r²SCAN+rVV10 on rev-vdW-DF2 geometries gives an ordered monolayer of the thiol C10H5F17S (R-SH → RS* + ½ H2, R = 1H,1H,2H,2H-perfluorodecyl) on (111) face of bare gold (surface density 2.29 molecules per nm², 1 in each cell) (remark: not checked against measurements; without the herringbone reconstruction) a work function of the surface without the monolayer of 5.29 eV.
r²SCAN on HSE06 geometries predicts that As on Ga's site in zinc-blende GaAs in F-43m (charge +1, spin 1/2, about Td symmetry, nucleus: Ga with 4 As at 2.44 to 2.47 Å, 2.47 Å from the atom with the most spin, mean of 12 alike) (remark: the isotropic part lacks core polarization; in a test radical the isotropic part was over 25% off the all-electron value) has an isotropic hf interaction constant a of ⁶⁹Ga of -11.3 MHz and a b(⁶⁹Ga) (axial hf term, A∥ = a + 2b) of 0.53 MHz.
PBE0-D3(BJ)//ωB97X-D3(BJ) predicts that the gas-phase insertion SiBr4 + SiCl2 → SiBr3SiBrCl2 (remark: the same calculation in ωB97M-V missed its lab check on activation energies) has an activation enthalpy at 298 K relative to the separated reactants on the singlet surface of 18.5 kJ/mol.
r²SCAN-D4//ωB97X-D3(BJ) predicts that the gas-phase dissociative electron attachment e⁻ + SiI(OMe)3 → Si(OMe)3 + I⁻ (remark: not checked against measurements) has a thermochemical threshold at 0 K of 0.48 eV.
ωB97X-D3(BJ) gives gaseous CoCl2(NHMe2) (name: dichloro(dimethylamine)cobalt) a Co(center)–Cl(ligand) distance of 2.167 angstrom, a Co–N distance of 2.071 angstrom, a Cl–Co–Cl angle of 153 degrees, a smallest angle between Co–Cl and Co–N bonds at the same Co atom of 103 degrees and a maximum Cl–Co–N valence angle of 104 degrees.
ωB97M-V with measured sublimation enthalpies and rev-vdW-DF2's formation energy of the solid predicts that the reaction Ta(CH3)3Cl2(g) + 4 [Al(CH3)2Cl]2(g) → Al3Ta(s) + 5 Al(CH3)Cl2(g) + 14 CH3(g) (remark: this method missed its lab check) has an enthalpy change of the reaction at 298 K of 27.86 eV.
CCSD(T)//ωB97X-D3(BJ) predicts that the electron-induced dipolar dissociation of gaseous CrO2H2 into O⁻ and rearranged Cr(O)H2⁺ (remark: not checked against measurements; some of this molecule's thresholds have a large triples correction; spin-contaminated) has a thermochemical threshold at 0 K of 12.18 eV.
optB88-vdW//r²SCAN+rVV10 gives the reaction B2H6 → B2H6* (in which its B-H bond parts) on a-Si3N4 with 4.3 NH2/nm² and 4.3 NH/nm² (1.16 nm² supercell) (remark: not checked against measurements; its edge-sharing tetrahedra may be unusually reactive; one patch of a glass that a learned potential made; other bonds change too; the slab has a lower form) a ΔE_rxn (separated reactants → adsorbed products) of -1.02 eV.